Computed values

formula	symmetry	theory	calculated Eg [eV]
Sn17Ge6	I-43m	r²SCAN	0.86
V2Ru4ZnSn	P4/mmm	HSE06	0.00